Calculated properties

| crystal | symmetry | method | remark | electron effective mass [m_0] |
|---|---|---|---|---|
| Sc2AlGaN4 | C2/m | r2SCAN meta-GGA | doubtful | 0.46 |
| Cs2InSb | Amm2 | DFT (PBEsol) | doubtful: the gap is so narrow that the bands may be inverted | 0.38 |
| BiCd2P3Si2 | C2 | TASK | - | 0.24 |
| HfI6Li2 | P-31m | MGGAC | doubtful | 2.04 |
| H6SnSr | Fm-3m | MN15-L | - | 0.55 |
| In5AlP2As4 | R3 | r2SCAN meta-GGA | - | 0.06 |
| HfS6Se4Sn4 | P3m1 | SOGGA | doubtful: the gap is so narrow that the bands may be inverted | 0.41 |
| CCsNO | R3m | DFT (PBEsol) | - | 0.61 |
| CdPb3S3Se | R3m | DFT (PBEsol) | - | 0.23 |
| BeC4Mg | Cmmm | SCAN | - | 0.41 |
| Au3S3SeV | R3m | vdW-DF3-opt1 | - | 0.49 |
| Ga2Li2S3Se | C2 | SCAN | - | 0.34 |